rev-vdW-DF2 gives the reaction Sc(cyclo[CCHCHCHCH])(Me-amd)(Cp)* → Sc(Me-amd)(Cp)* + cyclo[CCHCHCHCH]* on Al/Sc-terminated Al3Sc(111) (Me-amd: N,N'-dimethylacetamidinate) a dTS(Sc-C), breaking bond of 3.38 angstrom, a TS imaginary mode frequency with a frozen slab (absolute value) of 47 cm^-1, a net QTAIM charge on the adsorbate in the transition state of -1.12 e and a zero-point energy correction to the forward activation energy of -0.01 eV.